ωB97M-V/SMD//B3LYP-D4 with no outer waters run on formation of dissolved [Ni(SO4)(H2O)5] from [Ni(H2O)6]²⁺ and SO4²⁻ in water with release of H2O, ligand, in any protonation state: sulfate (remark: this method missed its lab check; the method's mean absolute error on like measurements is 8.1 log units) finished: log10 of the complex formation constant at 25 °C = 10.8, standard molar Gibbs energy of reaction at 25 °C = -61.7 kJ mol⁻¹
rev-vdW-DF2//r²SCAN+rVV10 run on amorphous Si2N2O substrate exposing 1.7 NH2, 3.4 OH and 3.4 NH sites per square nanometer, reaction N-H* + SiH3Cl → N-SiH3* + HCl, 1.18 nm² periodic slab model (remark: not checked against measurements; its edge-sharing tetrahedra may be unusually reactive; one patch of a glass that a learned potential made; the adsorbed by-product has given its proton to another atom; the slab has a lower form) finished: reaction energy to the adsorbed products, relative to the separated reactants = -0.52 eV, by-product desorption energy = 0.92 eV
HSE run on m-HfO2, W dopant on a Hf site, energetically preferred configuration in each charge state (remark: the supercell may bias an open shell's anisotropy; not checked against measurements) finished: biaxial strain coefficient of the formation energy ((001) plane, tensile strain positive) in charge state +1, Fermi energy at the valence-band maximum = 121 meV/%, dE^f/dε under [100] uniaxial tension, charge state +1, EF = EV = 65 meV/%
r²SCAN run on ZrN [Fm-3m], cleavage on the (100) plane, cut between atomic planes 2.29 Å apart, with Zr and N outermost on both sides finished: decohesion energy without relaxation at a separation of 0.15 Å beyond the equilibrium interplanar spacing = 0.164 J/m², decohesion energy without relaxation at a separation of 0.3 Å beyond the equilibrium interplanar spacing = 0.529 J/m², decohesion energy without relaxation at a separation of 0.45 Å beyond the equilibrium interplanar spacing = 0.964 J/m², decohesion energy without relaxation at a separation of 0.6 Å beyond the equilibrium interplanar spacing = 1.394 J/m², decohesion energy without relaxation at a separation of 0.8 Å beyond the equilibrium interplanar spacing = 1.904 J/m², decohesion energy without relaxation at a separation of 1.05 Å beyond the equilibrium interplanar spacing = 2.419 J/m²
r²SCAN+rVV10 + transition-state theory with a kT/h prefactor run on an O vacancy near the interface of Al2O3 on GaN(0001), 1.1 Å into the amorphous Al2O3 from interface 1, the Ga face, (0001), of GaN against Al2O3, total charge 0, reaction: the O vacancy + H2 → 2 H on its cations (remark: one path at one site in one model; not checked against measurements) finished: common logarithm of the forward rate coefficient in s⁻¹, with zero-point correction, at 125 °C = 7.9, common logarithm of the forward rate coefficient in s⁻¹, with zero-point correction, at 400 °C = 10.2, log10(k_reverse [s⁻¹]) at 125 °C, incl. ZPE = -9.6, log10(k_reverse [s⁻¹]) at 400 °C, incl. ZPE = -0.1
PBEsol ΔSCF on HSE06 geometries run on SiO2/4H-SiC (polar faces, model 3), C atom (bonded to 4 Si at 1.82 to 1.87 Å; 2.6 Å from the defect's centre; 1.5 Å into the 4H-SiC from the interface at the Si face (0001) of 4H-SiC) at a C dangling bond (backed by three Si, a C adatom on the hollow site) (charge 0; spin moment 1 μB; 0.4 Å into the amorphous SiO2 from the interface at the Si face (0001) of 4H-SiC) in a stack (remark: atoms' shifts narrowly missed their lab check; one small model of the interface; the mean of any spin-split line) finished: C 1s CLS vs. the mean BE inside defect-free 4H-SiC = -0.50 eV
r²SCAN run on amorphous In-Ga-Zn oxide (In:Ga:Zn = 4:2:3), O atom (bonded to 2 In and 1 Zn; 2.98 Å from the defect) at an O vacancy holding one H (charge +1; as H on metal; the missing O was bonded to 3 In; nearest metals In at 2.1 Å, In at 2.2 Å, In at 2.4 Å, In at 3.1 Å and In at 3.2 Å) (remark: not checked against measurements; a learned potential made the glass; without the cell's charged background, about 0.2 eV higher per unit of positive charge; with the core hole its sign may differ) finished: O 1s XPS binding energy shift (initial-state approximation) referenced to the mean of all O sites in the defect-free film = -0.04 eV, initial-state contribution to the O 1s binding energy shift, referenced to the same atom with no defect present = 0.29 eV
ωB97M-V//ωB97X-D3(BJ) run on HfCl3⁺ formation via neutral loss of OAc from HfCl3(OAc)⁺ in the gas phase (remark: not checked against measurements) finished: dissociation energy at 0 K = 3.20 eV
scalar-relativistic r²SCAN run on an isolated pair of neutral N atoms, lowest electronic state found, spin-unrestricted finished: total spin squared ⟨S²⟩ at an interatomic distance of 0.05 Å = 2.02, total spin squared ⟨S²⟩ at an interatomic distance of 0.07 Å = 0.00, total spin squared ⟨S²⟩ at an interatomic distance of 0.1 Å = 0.00, total spin squared ⟨S²⟩ at an interatomic distance of 0.125 Å = 0.00, total spin squared ⟨S²⟩ at an interatomic distance of 0.15 Å = 0.00, total spin squared ⟨S²⟩ at an interatomic distance of 0.2 Å = 0.00
HSE run on missing O atom with 2 H atoms added, near the boundary of amorphous HfO2 on amorphous In3GaZn2O8, 0.5 Å from interface 1 on the amorphous In3GaZn2O8 side (remark: one site in one model; shallow levels aren't counted; the passivant doesn't stay bonded at the defect; a nearby site is lower; a lower state of another sort isn't counted; includes a wider rearrangement of the stack) finished: most stable defect charge state with the Fermi energy at the amorphous In3GaZn2O8 valence-band edge = 4 e, stable charge state with the Fermi level at the conduction band minimum of a-In3GaZn2O8 = 2 e
HSE run on beta-Ga2O3 [No. 12], W dopant on a Ga site, charge +2, spin 1/2, on the Ga site with 6 O at a mean 2.00 Å, about Cs symmetry, nucleus: W with 6 O at 1.91 to 2.07 Å, part of the defect and with the most spin (remark: transition-metal guests' couplings missed their lab check; the orbital term is left out, and may be large; the isotropic part lacks core polarization; in a test radical the isotropic part was over 25% off the all-electron value) finished: anisotropic ¹⁸³W hyperfine coupling constant b (A∥ = a + 2b) = -35.2 MHz
transition-state theory on optB88-vdW//r²SCAN+rVV10 run on clean (110) surface of tungsten, Mo(C6H6)2 adsorbed on a full inhibitor layer of butanethiol (bound by BuSH → C4H9* + S* + ½ H2; 2.7 per nm²), cell footprint 1.48 nm², gas pressure set to 10 Pa (remark: not checked against measurements; a structure isn't fully relaxed; with estimated vibrations) finished: log10 of the fractional coverage of physisorbed or chemisorbed intact molecules in equilibrium with the gas at 250 °C, not counting reactions = -4.4
DD-PBE0 on HSE06 geometries run on 4H-SiC, defect pair of a H interstitial defect and a B dopant on a Si site, 4H polytype, charge -1, spin 1/2, on the hexagonal site of Si, about C3v symmetry, nucleus: H with 1 C at 1.09 Å, part of the defect, 1.71 Å from the atom with the most spin finished: ¹H isotropic hyperfine coupling constant = -11.4 MHz, electron–nuclear dipolar coupling A_dip of ¹H (A∥ = A_iso + 2A_dip) = 10.1 MHz, atomic spin population (Voronoi partitioning) = 0.031 electrons
RPBE//r²SCAN+rVV10 run on bare C54-TiSi2(001), reaction Ru(chd)(CO)3 → Ru(chd)(CO)2* + CO* (with further changes of bonds; Ru(chd)(CO)3 = tricarbonyl(1,3-cyclohexadiene)ruthenium), 1.57 nm² cell (remark: r2SCAN+rVV10 missed its lab check on barriers; other bonds change too; the slab has a lower form) finished: apparent barrier (transition state vs. separated reactants) = 0.17 eV
r²SCAN run on amorphous In-Ga-Zn-O (In:Ga:Zn = 1:3:2), Zn atom (bonded to 4 O; 2.81 Å from the defect) at interstitial H (charge -1; as H on metal; nearest metals Zn at 1.9 Å, In at 1.9 Å, Ga at 2.6 Å, In at 2.8 Å and Zn at 2.8 Å) (remark: such values missed their lab check; a learned potential made the glass; usually not the lowest form at this charge; includes a lasting rearrangement of the glass) finished: ⁶⁷Zn quadrupole coupling constant (C_Q) = -22.7 MHz, ηQ = 0.84
r²SCAN run on amorphous In-Ga-Zn-O (In:Ga:Zn = 2:1:1), O atom (bonded to 2 In and 1 Ga; 2.44 Å from the defect) at an O vacancy holding two H (charge +2; as one H on metal and a hydroxyl; the missing O was bonded to 4 In; nearest metals In at 2.0 Å, In at 2.3 Å, In at 2.4 Å, In at 2.7 Å and In at 3.6 Å) (remark: such values missed their lab check; a learned potential made the glass) finished: electric quadrupole coupling constant C_Q of the O-17 nucleus = 4.25 MHz, ηQ = 0.26
binary-encounter-Bethe (BEB) theory on Hartree-Fock orbitals with an ωB97M-V threshold run on gaseous Sn(NMe2), name: (dimethylamido)tin (remark: not checked against measurements) finished: total electron-impact ionization cross section at 8 eV = 0.631 Å², total electron-impact ionization cross section at 10 eV = 1.41 Å², total electron-impact ionization cross section at 12 eV = 2.45 Å², total electron-impact ionization cross section at 15 eV = 3.89 Å², total electron-impact ionization cross section at 20 eV = 6.53 Å², total electron-impact ionization cross section at 30 eV = 9.98 Å²
HSE06 ΔSCF on r²SCAN+rVV10 geometries run on bare Si(100) in the p(2×2) buckled-dimer reconstruction, Nb atom (in Cl2Nb; bonded to 2 Cl, and to 3 Si of the surface) of reacted NbCl5 (split into Cl2Nb (on Si) and 3 × Cl (on Si)), adsorbate coverage of 0.85 per nm² (remark: its lab check passed, but had no case like this; its calibration, in a metal, may not carry over; other products may be lower; less sure, as electrons probably drifted into a level that the hole pulls down; less sure for a transition metal in a compound) finished: Nb 3d5/2 XPS peak position on a binding-energy scale zeroed at the adsorbate-free surface's vacuum level and calibrated with one measured line = 209.42 eV
rev-vdW-DF2//r²SCAN+rVV10 run on crystalline CuI [F-43m], etch reaction CuI(s) + 2 CO(g) → CuI(CO)2(g) (remark: only r2SCAN+rVV10 has a lab check's verdict) finished: net reaction energy per atom removed = -0.15 eV
LAK on r²SCAN geometries run on amorphous In-Ga-Zn-O (In:Ga:Zn = 3:1:1), H atom (neighbours In at 1.85 Å (which has 4 O), In at 2.04 Å (4 O); nearest O at 2.68 and 2.85 Å) at an O vacancy holding one H (charge +1; as H on metal; the missing O was bonded to 2 In and 1 Zn; nearest metals In at 1.9 Å, In at 2.2 Å, Zn at 3.0 Å, Ga at 3.2 Å and In at 3.7 Å) (remark: such values missed their lab check, which had only other elements; a learned potential made the glass; includes a lasting rearrangement of the glass) finished: NQCC C_Q for ²H = 0.063 MHz, ηQ = 0.08
r²SCAN run on polar orthorhombic (Pca21) ZrO2 with Er on 6.25% of the cation sites and compensating vacancies on 1.56% of the O sites, (001) film at +2% biaxial strain, one quasi-random Zr30Er2O63 cell, single domain, axis 1 the long one and 3 along the polarization as counted from fluorite (remark: not checked against measurements) finished: substrate-clamped piezoelectric constant d33,f in the out-of-plane direction = -5.78 pm/V
r²SCAN run on low-density a-InGaZnO4 (ρ = 5.53 g/cm³), O atom (bonded to 1 In, 1 Ga and 1 Zn; 3.10 Å from the defect) at interstitial H (charge +1; as a hydroxyl; nearest metals Zn at 2.5 Å, Zn at 2.5 Å, In at 2.8 Å, Zn at 3.4 Å and In at 3.5 Å) (remark: not checked against measurements; a learned potential made the glass; without the cell's charged background, about 0.2 eV higher per unit of positive charge; with the core hole its sign may differ) finished: O 1s XPS binding energy shift (initial-state approximation) referenced to the mean of all O sites in the defect-free film = -0.45 eV, initial-state contribution to the O 1s binding energy shift, referenced to the same atom with no defect present = 0.36 eV
rev-vdW-DF2//r²SCAN+rVV10 run on H-terminated Si0.25Ge0.75(001)-(2×1) apart from the reaction site, pseudomorphically strained to Si (−3.0%), reaction Cl* + H* → HCl(g) (recombinative desorption) at the two atoms of one dimer (Si-Cl and Si-H), 2.36 nm² simulation cell (remark: r2SCAN+rVV10 missed its lab check on barriers; no saddle was found; one random arrangement of the alloy) finished: activation energy = 2.69 eV
ωB97X-D3(BJ) run on gaseous BBr3(NCMe)⁻, doublet, anion of: (acetonitrile)tribromoboron finished: Hirshfeld charge on B = 0.05 e, per-atom Br Hirshfeld charge = -0.25 e, Hirshfeld charge on the acetonitrile ligand = -0.29 e, Hirshfeld spin density on B = 0.05, Hirshfeld atomic spin population of each Br = 0.00, Hirshfeld spin population on the acetonitrile ligand = 0.92